Computed values

rhombohedral Ag3ZrF7 (R3m); PET-MAD-S 1.6 (machine-learned potential); GH 14.68 GPa; isotropic Young's modulus in the Voigt–Reuss–Hill (VRH) scheme 40.64 GPa; elastic stiffness coefficient c11 74.82 GPa; elastic stiffness coefficient c12 41.45 GPa; elastic stiffness coefficient c13 52.27 GPa; elastic stiffness coefficient c33 98.18 GPa
cubic ZnNi3O4 (Pm-3n); PBEsol; formation energy per atom -0.97 eV/atom
hexagonal ErSH (P-6m2); PBEsol; total magnetic moment per atom 0.97 μB/atom
tetragonal In2CS (I-42d), uniaxial strain ∥ [110]: +1.5%; GLLB-SC; CBM effective mass 0.09 m_e
rhombohedral C3H12GaN (R3m); LDA; CBM effective mass 2.23 m_e
CaLaZn (I4mm); PBEsol; elastic stiffness coefficient c13 23.32 GPa; elastic stiffness coefficient c33 48.47 GPa; elastic stiffness coefficient c44 23.97 GPa; ν (Hill average) 0.229; aggregate compressional wave velocity VP 3.608 km/s; vt (polycrystal) 2.140 km/s
SiH2Br2 (C2/c), at 4 GPa; rVV10; CBM effective mass 0.46 m_e
CAl4Cl6O (R3m), at 2 GPa; HSE06+D3; computed minimum direct energy gap 3.295 eV